{"formula": "CH₃CCH/Mo(111)", "xc": "rev-vdW-DF2", "remark": "this method missed its lab check on binding energies", "harmonic free energy of adsorption at 10 Pa (200 °C) [eV]": -1.92, "harmonic free energy of adsorption at 10 Pa (300 °C) [eV]": -1.65, "harmonic free energy of adsorption at 10 Pa (400 °C) [eV]": -1.38}
{"formula": "Si₂H₆/MoSi₂(101̄1) (hexagonal phase, Si termination)", "xc": "optB88-vdW//rev-vdW-DF2", "remark": "the same calculation in rev-vdW-DF2 missed its lab check on binding energies", "harmonic free energy of adsorption at 10 Pa (200 °C) [eV]": 0.60, "harmonic free energy of adsorption at 10 Pa (300 °C) [eV]": 0.81, "harmonic free energy of adsorption at 10 Pa (400 °C) [eV]": 1.01}